First-principles data

r2SCAN gives MoNi3 in Pmmn a shear modulus of 98 GPa and an elastic modulus of 262 GPa.
r²SCAN+rVV10 predicts that CuMg2InTe4 in I-4 has a shear modulus of 16 GPa and an elastic modulus of 44 GPa.
PBEsol predicts that cubic N1 Na1 Pd2 Zr3 in Fd3̄m has a shear modulus of 43 GPa and an elastic modulus of 117 GPa.
r2SCAN gives tetragonal Ga4 Lu1 Zr1 in I4̄m2 a shear modulus of 63 GPa and an elastic modulus of 152 GPa.
r2SCAN predicts that ScZr2N2Te in P63/mmc has a shear modulus of 86 GPa and an elastic modulus of 220 GPa.
r²SCAN+rVV10 predicts that InSbTe2 in R-3m has a shear modulus of 25 GPa and an elastic modulus of 63 GPa.
r2SCAN gives BeZnP4 in P21/c a shear modulus of 57 GPa and an elastic modulus of 139 GPa.
r2SCAN gives orthorhombic Ba3 Ge4 in Cmcm a shear modulus of 19 GPa and an elastic modulus of 47 GPa.
r2SCAN predicts that Sr4Hf3O10 in I4/mmm has a shear modulus of 91 GPa and an elastic modulus of 228 GPa.
r2SCAN predicts that Lu7AgGe4O20 in P1 has a shear modulus of 52 GPa and an elastic modulus of 130 GPa.
r²SCAN+rVV10 predicts that monoclinic O8 Ru3 Sr2 in C2/m has a shear modulus of 36 GPa and an elastic modulus of 98 GPa.
r2SCAN predicts that In2SiO5 in Pnnm has a shear modulus of 47 GPa and an elastic modulus of 125 GPa.
PBEsol predicts that orthorhombic Au1 La3 N1 in Cmcm has a shear modulus of 18 GPa and an elastic modulus of 50 GPa.
r2SCAN gives tetragonal Ga2 Ge1 N4 Zn1 in I4̄2m a shear modulus of 108 GPa and an elastic modulus of 273 GPa.
r2SCAN predicts that trigonal F18 Ga3 K4 Li3 Tl2 in P3̄m1 has a shear modulus of 26 GPa and an elastic modulus of 68 GPa.
r²SCAN+U gives triclinic Cr1 Mo7 O48 Ta16 in P1̄ a shear modulus of 90 GPa and an elastic modulus of 231 GPa.
r²SCAN+rVV10 gives 1T-tantalum diselenide in P3̄m1 a shear modulus of 31 GPa and an elastic modulus of 74 GPa.
r2SCAN gives cubic Gd1 Lu3 O6 in Ia3̄ a shear modulus of 70 GPa and an elastic modulus of 184 GPa.
r2SCAN gives Zn15Co16TiS32 in P-4 a shear modulus of 34 GPa and an elastic modulus of 88 GPa.
r2SCAN gives triclinic Al2 Ba1 F2 Mg3 O10 Si2 in P1̄ a shear modulus of 49 GPa and an elastic modulus of 125 GPa.
r²SCAN+rVV10 predicts that Rb4AsCl3 in P21 has a shear modulus of 8 GPa and an elastic modulus of 21 GPa.
r²SCAN+rVV10 gives orthorhombic In3 S2 Sb1 in Pmn2₁ a shear modulus of 21 GPa and an elastic modulus of 54 GPa.
r²SCAN+rVV10 gives InCrNbO7 in P-3 a shear modulus of 39 GPa and an elastic modulus of 97 GPa.
r2SCAN gives cubic C26 Ti21 Y6 in Fm3̄m a shear modulus of 138 GPa and an elastic modulus of 339 GPa.